DFT results

DFT (r2SCAN) run on (112) orthorhombic BeMgGeO₄ surface [Pnma] finished: surface energy = 1.57 J/m2
DFT (r2SCAN) run on Fe2CoAl8 [C2/m], (010) surface finished: surface energy = 1.52 J/m2
DFT (r2SCAN) run on CaLaSi2 [Pmmn], (001) surface, another cut finished: work function = 2.30 eV
r²SCAN+rVV10 run on rhombohedral MgSb₂Te₂ [R3̄m] finished: calculated band gap = 0.00 eV